Mo5Ag2 (I4/mmm) was studied in DFT-HSE06, where its bulk modulus equals 159 GPa.

La2AuGe (Fm-3m, cubic) was studied in PET-OMat-S (machine-learned potential), where its bulk modulus equals 60 GPa.

Within DFT-PBEsol, Au5Zn2Ga2 (C2/m) is found to have a bulk modulus of 103 GPa.

Ag2TeI6 (R-3, rhombohedral) was studied in rVV10, where its bulk modulus equals 22 GPa.

TlInF3 (C2/m, monoclinic) was studied in PET-MAD-S 1.6 (machine-learned potential), where its bulk modulus equals 29 GPa.

Cu2ZnSiS3Se (Cm, monoclinic) was studied in PET-MAD-S 1.6 (machine-learned potential), where its bulk modulus equals 77 GPa.

titanite-type CaAlSiO4F was studied in DFT-HSE06, where its bulk modulus equals 137 GPa.

Within PET-MAD-S 1.6 (machine-learned potential), FrNbF6 (R-3, rhombohedral) is found to have a bulk modulus of 16 GPa.

Within DFT-PBEsol, MnFe2Co (P-6m2, hexagonal) is found to have a bulk modulus of 231 GPa.

Within MACE-MPA-0 (machine-learned potential), CaAu2AgAl2 (P-3m1, trigonal) is found to have a bulk modulus of 65 GPa.

ZrV3Ni8Ga4 (Pm-3m, cubic) was studied in PET-OMat-S (machine-learned potential), where its bulk modulus equals 175 GPa.

WCo2Ni (I4/mmm) was studied in DFT-PBEsol, where its bulk modulus equals 296 GPa.

RuCo2NiRh2Al6 (Pmm2, orthorhombic) was studied in DFT-PBEsol, where its bulk modulus equals 200 GPa.

Cr4Fe (C2/m, monoclinic) was studied in DFT-PBEsol, where its bulk modulus equals 265 GPa.

In2Ga2Al2P3Sb2As (P1, triclinic) was studied in PET-OMat-S (machine-learned potential), where its bulk modulus equals 54 GPa.

Pb3SrO4 (Cmmm) was studied in DFT-r2SCAN, where its bulk modulus equals 98 GPa.

Sr2MnBiO6 (C2/m) was studied in MACE-MPA-0 (machine-learned potential), where its bulk modulus equals 112 GPa.

La2NSeF (C2/m, monoclinic) was studied in PET-MAD-S 1.6 (machine-learned potential), where its bulk modulus equals 62 GPa.

Within SevenNet-0 (machine-learned potential), WPd3 (Pmmn, orthorhombic) is found to have a bulk modulus of 210 GPa.

Within DFT-HSE06, Ti2Au2AlTl (P-4m2) is found to have a bulk modulus of 124 GPa.

Within PET-OMat-S (machine-learned potential), HfBi3 (Cmcm, orthorhombic) is found to have a bulk modulus of 55 GPa.

Within MACE-MPA-0 (machine-learned potential), Pt2NiZn (I4/mmm, tetragonal) is found to have a bulk modulus of 196 GPa.

Co4Fe4Pd3PtNi4 (C2/m, monoclinic) was studied in EAM (force field), where its bulk modulus equals 159 GPa.

Zn2SiGeP4 (I-4, tetragonal) was studied in MACE-MPA-0 (machine-learned potential), where its bulk modulus equals 84 GPa.